Computed values

At the r2SCAN+rVV10 level, a top Sn atom (originally bonded to 6 F) carrying 2 CF3COO (the surface has 2 F fewer) on (001) surface of SnF₄ (surface unit cell of 1.65 nm²) (remark: a state may be metastable) shows a Bader atomic charge of Sn of 2.68 e, a total ligand charge by Bader partitioning of -1.17 e, a Δz of the Sn atom (positive outward) of 1.12 Å, a shortest tin–surface bond length of 2.11 Å and a remaining surface coordination of the Sn atom, ligands excluded of 4.